Calculations on titanium-doped HfO2 in the polar Pca2_1 phase, Ti on 12.5% of cation sites (single-domain (111) epitaxial film at -2% in-plane biaxial strain, single Hf28Ti4O64 SQS, 1 ∥ long axis, 3 ∥ polarization defined relative to the fluorite phase) with r²SCAN (remark: not checked against measurements) yield an elastic constant C11 of 409 GPa, an elastic constant C22 of 423 GPa, an elastic constant C33 of 408 GPa, an elastic constant C23 of 137 GPa, an elastic constant C13 of 118 GPa and an elastic constant C12 of 161 GPa. Calculations on polar orthorhombic (Pca21) Hf0.5Zr0.5O2 with La on 6.25% of the cation sites, Ge on 3.12% of the cation sites and compensating vacancies on 1.56% of the O sites (stress-free, one quasi-random Zr15Hf14La2GeO63 cell, single domain, axis 1 the long one and 3 along the polarization as counted from fluorite) with r²SCAN (remark: not checked against measurements) yield an elastic constant C11 of 304 GPa, an elastic constant C22 of 365 GPa, an elastic constant C33 of 368 GPa, an elastic constant C23 of 127 GPa, an elastic constant C13 of 104 GPa and an elastic constant C12 of 123 GPa. Calculations on wurtzite ZnO with 16.7% Mg on the cation sublattice ((0001) film, -1% biaxial strain, one Zn40Mg8O48 SQS, single-domain) with r2SCAN+rVV10 (remark: not checked against measurements) yield an elastic constant C11 of 212 GPa, an elastic constant C12 of 133 GPa, an elastic constant C13 of 118 GPa, an elastic constant C33 of 233 GPa and an elastic constant C44 of 36 GPa. Calculations on titanium-doped Hf0.5Zr0.5O2 in the polar Pca2_1 phase, Ti on 6.25% of cation sites (single-domain (001) epitaxial film at +2% in-plane biaxial strain, single Hf15Zr15Ti2O64 SQS, 1 ∥ long axis, 3 ∥ polarization defined relative to the fluorite phase) with PBEsol (remark: not checked against measurements) yield an elastic constant C11 of 211 GPa, an elastic constant C22 of 347 GPa, an elastic constant C33 of 339 GPa, an elastic constant C23 of 105 GPa, an elastic constant C13 of 61 GPa and an elastic constant C12 of 60 GPa. With r2SCAN+rVV10, we obtain for layer-ordered lanthanum-substituted ZrO2 in the polar oIII phase (Pca2_1, 12.5 cat.% dopant filling consecutive cation planes in turn normal to a, compensated by V_O on 3.12% of the O sublattice) (at zero stress, Zr28La4O62 supercell without domain walls, tensor axes: 1 long axis, 3 along P (P = 0 in fluorite)) (remark: not checked against measurements; a more distorted form of the stress-free polar phase is lower) an elastic constant C11 of 274 GPa, an elastic constant C22 of 321 GPa, an elastic constant C33 of 356 GPa, an elastic constant C23 of 124 GPa, an elastic constant C13 of 103 GPa and an elastic constant C12 of 117 GPa. With r²SCAN, we obtain for wz-AlN:Mg,Ta with 25% Mg and 12.5% Ta as percentages of all cation sites ((0001) film, -3% biaxial strain, one Al30Mg12Ta6N48 SQS, single-domain) (remark: not checked against measurements) an elastic constant C11 of 343 GPa, an elastic constant C12 of 157 GPa, an elastic constant C13 of 112 GPa, an elastic constant C33 of 313 GPa and an elastic constant C44 of 78 GPa. Calculations on Hf0.75Zr0.25O2:Ga (Pca2₁, 6.25% cation-site substitution, 1.56% of O sites vacant for charge balance) (cell and ions relaxed to zero stress, single Hf23Zr7Ga2O63 SQS cell, single-domain state, 1 along the long axis, 3 along P measured from the fluorite phase) with LDA (remark: not checked against measurements) yield an elastic constant C11 of 375 GPa, an elastic constant C22 of 399 GPa, an elastic constant C33 of 402 GPa, an elastic constant C23 of 139 GPa, an elastic constant C13 of 123 GPa and an elastic constant C12 of 153 GPa. With r²SCAN, we obtain for polar orthorhombic ZrO2 doped with 3.12% Ca (cation-site basis) with both compensating (1.56%) and uncompensated (3.12%) vacancies on the O sites (cell and ions relaxed to zero stress, single Zr31CaO61 SQS cell, single-domain state, 1 along the long axis, 3 along P measured from the fluorite phase) (remark: not checked against measurements) an elastic constant C11 of 331 GPa, an elastic constant C22 of 360 GPa, an elastic constant C33 of 356 GPa, an elastic constant C23 of 123 GPa, an elastic constant C13 of 106 GPa and an elastic constant C12 of 134 GPa. With r²SCAN, we obtain for cerium-doped ZrO2 in the polar Pca2_1 phase, Ce on 6.25% of cation sites (single-domain (001) epitaxial film at 0% in-plane biaxial strain, single Zr30Ce2O64 SQS, 1 ∥ long axis, 3 ∥ polarization defined relative to the fluorite phase) (remark: not checked against measurements) an elastic constant C11 of 340 GPa, an elastic constant C22 of 380 GPa, an elastic constant C33 of 374 GPa, an elastic constant C23 of 128 GPa, an elastic constant C13 of 104 GPa and an elastic constant C12 of 134 GPa. Calculations on wurtzite AlN with 4.17% B on the cation sublattice ((0001) film, +3% biaxial strain, one Al46B2N48 SQS, single-domain) with r²SCAN (remark: not checked against measurements) yield an elastic constant C11 of 353 GPa, an elastic constant C12 of 96 GPa, an elastic constant C13 of 105 GPa, an elastic constant C33 of 303 GPa and an elastic constant C44 of 133 GPa. With HSE06, we obtain for wurtzite ZnO with Be on 4.17% of the cation sites (stress-free, one quasi-random Zn46Be2O48 cell, single domain) (remark: not checked against measurements) an elastic constant C11 of 217 GPa, an elastic constant C12 of 121 GPa, an elastic constant C13 of 105 GPa, an elastic constant C33 of 226 GPa and an elastic constant C44 of 45 GPa. Calculations on wurtzite Al0.67Sc0.33N with Y on 4.17% of the cation sites (stress-free, one quasi-random Al30Sc16Y2N48 cell, single domain) with r2SCAN+rVV10 (remark: not checked against measurements) yield an elastic constant C11 of 298 GPa, an elastic constant C12 of 151 GPa, an elastic constant C13 of 133 GPa, an elastic constant C33 of 196 GPa and an elastic constant C44 of 101 GPa. Calculations on polar o-ZrO2 co-doped on the cation sublattice with Y (6.25%) and Nb (6.25%) (single-domain (001) epitaxial film at 0% in-plane biaxial strain, single Zr28Y2Nb2O64 SQS, 1 ∥ long axis, 3 ∥ polarization defined relative to the fluorite phase) with r2SCAN+rVV10 (remark: not checked against measurements) yield an elastic constant C11 of 358 GPa, an elastic constant C22 of 378 GPa, an elastic constant C33 of 365 GPa, an elastic constant C23 of 123 GPa, an elastic constant C13 of 106 GPa and an elastic constant C12 of 139 GPa. With r2SCAN+rVV10, we obtain for ZnO (wurtzite) (biaxially strained (-2%) (0001) film, monodomain state) (remark: not checked against measurements) an elastic constant C11 of 214 GPa, an elastic constant C12 of 141 GPa, an elastic constant C13 of 129 GPa, an elastic constant C33 of 267 GPa and an elastic constant C44 of 32 GPa. With r2SCAN+rVV10, we obtain for polar orthorhombic (Pca21) Hf0.5Zr0.5O2 with Si on 6.25% of the cation sites (stress-free, one quasi-random Hf15Zr15Si2O64 cell, single domain, axis 1 the long one and 3 along the polarization as counted from fluorite) (remark: not checked against measurements) an elastic constant C11 of 300 GPa, an elastic constant C22 of 374 GPa, an elastic constant C33 of 380 GPa, an elastic constant C23 of 127 GPa, an elastic constant C13 of 89 GPa and an elastic constant C12 of 117 GPa. With LDA, we obtain for wurtzite AlN with Y on 16.7% of the cation sites ((0001) film at -2% biaxial strain, one quasi-random Al40Y8N48 cell, single domain) (remark: not checked against measurements) an elastic constant C11 of 329 GPa, an elastic constant C12 of 161 GPa, an elastic constant C13 of 131 GPa, an elastic constant C33 of 319 GPa and an elastic constant C44 of 80 GPa. Calculations on wurtzite ZnO with 50% Mg on the cation sublattice ((0001) film, +2% biaxial strain, one Zn24Mg24O48 SQS, single-domain) with r2SCAN+rVV10 (remark: not checked against measurements) yield an elastic constant C11 of 200 GPa, an elastic constant C12 of 113 GPa, an elastic constant C13 of 107 GPa, an elastic constant C33 of 124 GPa and an elastic constant C44 of 54 GPa. Calculations on ZrO2:Zn (Pca2₁, 3.12% cation-site substitution, 1.56% of O sites vacant for charge balance) (cell and ions relaxed to zero stress, single Zr31ZnO63 SQS cell, single-domain state, 1 along the long axis, 3 along P measured from the fluorite phase) with r²SCAN (remark: not checked against measurements) yield an elastic constant C11 of 331 GPa, an elastic constant C22 of 370 GPa, an elastic constant C33 of 374 GPa, an elastic constant C23 of 124 GPa, an elastic constant C13 of 99 GPa and an elastic constant C12 of 126 GPa. Calculations on wurtzite AlN with 8.33% Lu on the cation sublattice ((0001) film, -3% biaxial strain, one Al44Lu4N48 SQS, single-domain) with r2SCAN+rVV10 (remark: not checked against measurements) yield an elastic constant C11 of 415 GPa, an elastic constant C12 of 180 GPa, an elastic constant C13 of 125 GPa, an elastic constant C33 of 409 GPa and an elastic constant C44 of 96 GPa. Calculations on polar o-HfO2 co-doped on the cation sublattice with In (6.25%) and Nb (6.25%) (cell and ions relaxed to zero stress, single Hf28In2Nb2O64 SQS cell, single-domain state, 1 along the long axis, 3 along P measured from the fluorite phase) with PBEsol (remark: not checked against measurements) yield an elastic constant C11 of 365 GPa, an elastic constant C22 of 387 GPa, an elastic constant C33 of 378 GPa, an elastic constant C23 of 130 GPa, an elastic constant C13 of 110 GPa and an elastic constant C12 of 145 GPa. With HSE06, we obtain for wurtzite AlN with Be on 4.17% of the cation sites and O on 4.17% of the anion sites (zero external stress, random alloy modelled by one Al46Be2N46O2 SQS, no domain walls) (remark: not checked against measurements) an elastic constant C11 of 391 GPa, an elastic constant C12 of 134 GPa, an elastic constant C13 of 107 GPa, an elastic constant C33 of 376 GPa and an elastic constant C44 of 120 GPa. Calculations on wurtzite Al0.75Sc0.25N with Si on 6.25% of the cation sites and compensating vacancies on 2.08% of the cation sites ((0001) film at -2% biaxial strain, one quasi-random Al32Sc12Si3N48 cell, single domain) with LDA (remark: not checked against measurements) yield an elastic constant C11 of 337 GPa, an elastic constant C12 of 168 GPa, an elastic constant C13 of 128 GPa, an elastic constant C33 of 274 GPa and an elastic constant C44 of 83 GPa. With r2SCAN+rVV10, we obtain for polar orthorhombic (Pca21) Hf0.5Zr0.5O2 with Gd on 6.25% of the cation sites and compensating vacancies on 1.56% of the O sites ((001) film at +1% biaxial strain, one quasi-random Hf15Zr15Gd2O63 cell, single domain, axis 1 the long one and 3 along the polarization as counted from fluorite) (remark: not checked against measurements) an elastic constant C11 of 324 GPa, an elastic constant C22 of 370 GPa, an elastic constant C33 of 357 GPa, an elastic constant C23 of 116 GPa, an elastic constant C13 of 98 GPa and an elastic constant C12 of 118 GPa. Calculations on polar orthorhombic (Pca21) ZrO2 with Al on 6.25% of the cation sites and compensating vacancies on 1.56% of the O sites, with the dopants filling adjacent cation planes in turn, normal to the polar phase's b axis (stress-free, Zr30Al2O63 cell, single domain, axis 1 the long one and 3 along the polarization as counted from fluorite) with r2SCAN+rVV10 (remark: not checked against measurements) yield an elastic constant C11 of 312 GPa, an elastic constant C22 of 381 GPa, an elastic constant C33 of 383 GPa, an elastic constant C23 of 127 GPa, an elastic constant C13 of 96 GPa and an elastic constant C12 of 128 GPa. With PBEsol, we obtain for wurtzite AlN with B on 16.7% of the cation sites, with the dopants filling adjacent basal planes in turn (stress-free, Al40B8N48 cell, single domain) (remark: not checked against measurements) an elastic constant C11 of 345 GPa, an elastic constant C12 of 120 GPa, an elastic constant C13 of 110 GPa, an elastic constant C33 of 369 GPa and an elastic constant C44 of 108 GPa. With r2SCAN+rVV10, we obtain for wurtzite-type AlN with La substituting 25% of the cations in c-axis-oriented columns (Al36La12N48 supercell, zero stress, monodomain) (remark: not checked against measurements) an elastic constant C11 of 248 GPa, an elastic constant C12 of 126 GPa, an elastic constant C13 of 79 GPa, an elastic constant C33 of 319 GPa and an elastic constant C44 of 73 GPa. With r2SCAN+rVV10, we obtain for wurtzite AlN with 25% Sc on the cation sublattice ((0001) film, +2% biaxial strain, one Al36Sc12N48 SQS, single-domain) (remark: not checked against measurements) an elastic constant C11 of 311 GPa, an elastic constant C12 of 133 GPa, an elastic constant C13 of 126 GPa, an elastic constant C33 of 200 GPa and an elastic constant C44 of 120 GPa. Calculations on wurtzite GaN with 33.3% Sc on the cation sublattice ((0001) film, -2% biaxial strain, one Ga32Sc16N48 SQS, single-domain) with r²SCAN (remark: not checked against measurements) yield an elastic constant C11 of 303 GPa, an elastic constant C12 of 154 GPa, an elastic constant C13 of 128 GPa, an elastic constant C33 of 285 GPa and an elastic constant C44 of 67 GPa. Calculations on Pca2₁ Hf0.5Zr0.5O2 (single-domain (101) epitaxial film at +1% in-plane biaxial strain, single Hf16Zr16O64 SQS, 1 ∥ long axis, 3 ∥ polarization defined relative to the fluorite phase) with r²SCAN (remark: not checked against measurements) yield an elastic constant C11 of 343 GPa, an elastic constant C22 of 402 GPa, an elastic constant C33 of 391 GPa, an elastic constant C23 of 125 GPa, an elastic constant C13 of 96 GPa and an elastic constant C12 of 123 GPa. With PBEsol, we obtain for Pca2₁ ZrO2 (monodomain (001) film at a biaxial strain of 0%, Voigt axes set with 1 on the long axis and 3 on the polarization vector counted from the fluorite structure) (remark: not checked against measurements) an elastic constant C11 of 368 GPa, an elastic constant C22 of 376 GPa, an elastic constant C33 of 364 GPa, an elastic constant C23 of 125 GPa, an elastic constant C13 of 113 GPa and an elastic constant C12 of 147 GPa. Calculations on HfO2:Yb (Pca2₁, 12.5% cation-site substitution, 3.12% of O sites vacant for charge balance) (cell and ions relaxed to zero stress, single Hf28Yb4O62 SQS cell, single-domain state, 1 along the long axis, 3 along P measured from the fluorite phase) with LDA (remark: not checked against measurements) yield an elastic constant C11 of 367 GPa, an elastic constant C22 of 400 GPa, an elastic constant C33 of 403 GPa, an elastic constant C23 of 142 GPa, an elastic constant C13 of 133 GPa and an elastic constant C12 of 162 GPa. Calculations on polar orthorhombic (Pca21) Hf0.5Zr0.5O2 with Gd on 12.5% of the cation sites and compensating vacancies on 3.12% of the O sites ((111) film at +2% biaxial strain, one quasi-random Hf14Zr14Gd4O62 cell, single domain, axis 1 the long one and 3 along the polarization as counted from fluorite) with r2SCAN+rVV10 (remark: not checked against measurements; the polar phase is strongly distorted) yield an elastic constant C11 of 277 GPa, an elastic constant C22 of 364 GPa, an elastic constant C33 of 369 GPa, an elastic constant C23 of 121 GPa, an elastic constant C13 of 87 GPa and an elastic constant C12 of 110 GPa.